formula, space group, functional, result
Cs2KIF8, I-4m2, r2SCAN, hole eff. mass (ab plane) 15 m₀; hole effective mass along [001] 9.6 m₀
ordered Cs0.5Rb0.5AsS2, C2, r2SCAN+rVV10, hole effective mass along [001] 1.9 m₀; effective mass of holes normal to the (100) plane 11 m₀; m_h* along b 32 m₀
ordered InSe0.75S0.25, Pmn21, r2SCAN+rVV10, m_h* along b 0.80 m₀; hole effective mass along the a axis 1.1 m₀; hole effective mass along [001] 1.2 m₀
Cs4AgAuAs2, C2/m, r2SCAN+rVV10, m_h* along b 0.87 m₀; hole eff. mass (14° from ab-plane normal) 2.0 m₀; hole effective mass at 14 degrees from the crystallographic a direction 3.2 m₀
Tl2GeCl4, I4/mmm, r2SCAN+rVV10, hole eff. mass (ab plane) 0.12 m₀; hole effective mass along [001] 3.9 m₀
Mg2IrH5, I4mm, r2SCAN, hole eff. mass (ab plane) 0.74 m₀; hole effective mass along [001] 0.38 m₀
C6H16Cl2N2O3, P21, r2SCAN+rVV10, hole effective mass along the a axis 4.5 m₀; m_h* along b 11 m₀; effective hole mass along the ab-plane normal 18 m₀
lithium calcium gold nitride (LiCa2AuN2), P42/mnm, r2SCAN, hole eff. mass (ab plane) 1.5 m₀; hole effective mass along [001] 11 m₀
rubidium cobalt manganese chloride (Rb2CoMnCl6), R-3m, r2SCAN+U, hole eff. mass (ab plane) 8.6 m₀; hole effective mass along [001] 4.0 m₀
Zn2MoO4(TeO3), P21, r2SCAN, hole eff. mass (12° from ab-plane normal) 6.2 m₀; m_h* along b 6.5 m₀; hole effective mass at 12 degrees from the crystallographic a direction 11 m₀
lanthanum magnesium telluride (La4MgTe7), Cm, r2SCAN+rVV10, hole eff. mass (2° from ab-plane normal) 0.27 m₀; hole effective mass at 2 degrees from the crystallographic a direction 1.3 m₀; m_h* along b 1.4 m₀
K6(SeO5)(SeO4), P41212, r2SCAN, hole effective mass along [001] 28 m₀